DFT results

DFT (PBEsol) gives the band of the O-C stretch of CH bonded to two C and O (mixed with the rock of CH3 bonded to C; the higher in wavenumber of 2 such; one mode per cell) at the reacting site after the step O-SiMe3* + [AlMe2(OiPr)]2 → O-Al2Me3(OiPr)2* + SiMe4 (earlier: SiMe3(NMe2) binds at O-H and loses NMe2 as HNMe2) on Q³ α-cristobalite SiO2(101) surface (4.9 SiOH nm⁻²) (1.6 nm² surface cell) (remark: not checked against measurements; the product may have lower forms) an IR band intensity per simulation cell (electric field along the surface normal) of 8.3 km/mol.